Calculated properties

## W2MoO9 (Cmmm, no. 65)
PET-OMAD-S (machine-learned potential) results
volume: 15 Å³ per atom

## MoWO6 (P4mm, no. 99)
HSE03 results
computed direct band gap: 0.986 eV

## Al3B5N8 (Cm), +1% uniaxial strain along [100]
PBEsol+D3(BJ) results
remark: doubtful
direction-averaged hole mass mh (harmonic mean): 0.707 m0

## Si3Ge3N8 (Pm, no. 6), -0.75% (001) biaxial strain
PBE0@PBE results
computed electronic band gap: 5.6 eV

## lithium perrhenate (Fd-3m, no. 227)
SevenNet-l3i5 (machine-learned potential) results
minimum optical phonon frequency ω_min at the Γ point (imaginary modes negative): 60.81 cm-1

## NbTiO4 (I-4m2, no. 119)
r²SCAN results
volume: 12 Å³ per atom

## Ca2ZrTiO6 (P4/mmm, no. 123)
PBE results
unit cell dimension a: 4.035 Å
c: 8.002 Å
density: 4.018 g/cm3
avg. NN distance rNN: 2.126 Å
d_min(Ti–first shell): 1.902 Å
maximum distance from Ti to its first-shell neighbors: 2.017 Å

## Na6SbBi (P-6m2, no. 187), +1% strain applied along the [1-100] axis
PBE results
average transverse strain: -0.216 %